Calculated properties

According to G0W0@ωB97X-D3(BJ)//ωB97X-D3(BJ), gaseous HfCpH3 (name: (cyclopentadienyl)trihydridohafnium) (remark: not checked against measurements) has an ionization energy of occupied level 1, counted from the highest, degenerate levels grouped of 9.9 eV, an ionization energy of occupied level 2, counted from the highest, degenerate levels grouped of 10.1 eV, an ionization energy of occupied level 3, counted from the highest, degenerate levels grouped of 10.9 eV, an ionization energy of occupied level 4, counted from the highest, degenerate levels grouped of 13.8 eV, an ionization energy of occupied level 5, counted from the highest, degenerate levels grouped of 14.3 eV and an ionization energy of occupied level 6, counted from the highest, degenerate levels grouped of 14.5 eV. According to r2SCAN + one-dimensional multiphonon theory with HSE06 coupling, a Fe-on-Hf substitution in ordered Hf0.5Zr0.5O2 [Pc, no. 7] (total spin moment of 5 μB in the +1 charge state and 6 μB in the 0 charge state) (remark: the same atoms are lower as another defect; the spin is unsure; a lower electronic state was found; the host also self-traps holes; from an extrapolated curve; such values missed their lab check badly, and real capture can be far faster) has a direct multiphonon hole capture cross-section at 300 K, charge state 0 of 3.4e-16 cm². At the RPBE//rev-vdW-DF2 level, CH3CCHCCH2* → CH2CCHCCH2* + H* on Al-terminated RuAl(100) with 7.4 Al/nm² preadsorbed (in-plane cell area 1.07 nm²) (remark: not checked against measurements) shows a Δ_rE for separately adsorbed species of 0.38 eV. At the RPBE level, Re [P6_3/mmc, no. 194] ((0001)[2-1-10] shear loading, all other σ_ij = 0) (remark: the same calculation in r2SCAN missed its lab check; in r2SCAN the structure is unstable, or nearly so, even before it's strained; earlier instabilities weren't tested) shows a τ_ideal (true shear stress, first peak) of 16.2 GPa. At the rev-vdW-DF2 level, the band of the O-H stretch of weakly hydrogen-bonded OH bonded to Si (the lower in wavenumber of 2 such; one mode per cell) at the reacting site before the step O-H* + Ir(MeCp)(chd) → O-Ir(chd)* + MeCpH (chd = 1,3-cyclohexadiene) on OH-terminated α-cristobalite SiO2(101) with 4.9 single Si-OH groups per nm² (in-plane cell area of 1.6 nm²) (remark: not checked against measurements) shows an infrared band strength per cell for out-of-plane polarisation of 16 km/mol. According to r2SCAN on rescaled RPBE geometries, interstitial B in Ni [Fm-3m] (ferromagnetic, most stable site, B next to 6 Ni, B taken from B2H6 with release of H2) (remark: the same calculation in RPBE missed its lab check on heats of solution; this functional tends to overestimate metals' moments) has a solution energy E_sol excluding zero-point energy of 0.68 eV and a solution energy including RPBE zero-point energy of 0.35 eV. At the r2SCAN on r2SCAN+rVV10 geometries level, a C atom (in C4H10AlO; bonded to H, O and 2 C) of the adsorbed product of the step AlMe2(OiPr) → AlMe(OiPr)* + Me* on clean β-Si3N4(0001) slab (surface concentration Γ = 0.67 nm⁻²) (remark: the surface is metastable, as it has a lower form; the product may have lower forms) shows a ground-state q_Bader(C) of 0.39 e, a Bader charge of C with the core hole (hole charge included) of -0.63 e and an increase in the adsorbate's Bader electron population with the core hole (an overestimate of the charge transfer) of 0.16. At the r2SCAN level, Bi on Ga's site in zinc-blende GaAs [F-43m] (net spin 0 μB at charge +2 and 1 μB at charge +1) (remark: from an extrapolated curve; such barriers missed their lab check, and real ones can be far lower) shows a height of the crossing point above the initial-state minimum in the configuration coordinate diagram, electron capture at q = +2 of 1.10 eV.